Computed values

crystal & functional & remark & E$_m$ of the substitutional Pb–Rh vacancy pair [eV] \\
\hline
Pb diffusion in the fcc Rh matrix, away from grain boundaries & PBEsol & the same calculation in r2SCAN missed its lab check & 2.08 \\